According to DD-PBE0 on HSE06 geometries, the Sc(Al)-V(N) associate in w-aluminum nitride (charge 0, spin 1/2, about Cs symmetry, nucleus: N with 4 Al at 1.87 to 1.89 Å, 3.62 Å from the atom with the most spin, mean of 2 alike) has a ¹⁴N Fermi contact hyperfine constant of 19.9 MHz, a ¹⁴N anisotropic hyperfine constant b (A∥ = a + 2b) of 2.33 MHz, a C_Q(¹⁴N) of -0.16 MHz and a Voronoi spin population of the atom of 0.053 electrons.
At the DD-PBE0 on HSE06 geometries level, the point defect Be(B) in hexagonal boron nitride (at the measured lattice, charge 0, spin 1/2, about C2v symmetry, nucleus: N with 3 B at 1.44 to 1.47 Å, 4.45 Å from the atom with the most spin) shows a ¹⁴N Fermi contact hyperfine constant of 2.60 MHz, a ¹⁴N anisotropic hyperfine constant b (A∥ = a + 2b) of 2.94 MHz and a Voronoi spin population of the atom of 0.056 electrons.
At the r2SCAN on HSE06 geometries level, Rh on Si's site in beta-Si3N4 (P63/m) (charge -1, spin 1, about C1 symmetry, nucleus: N with 2 Si at 1.65 to 1.66 Å and 1 Rh at 2.05 Å, 2.05 Å from the atom with the most spin) (remark: in a test radical the isotropic part was over 25% off the all-electron value) shows a ¹⁴N Fermi contact hyperfine constant of 16.6 MHz and a ¹⁴N anisotropic hyperfine constant b (A∥ = a + 2b) of 3.59 MHz.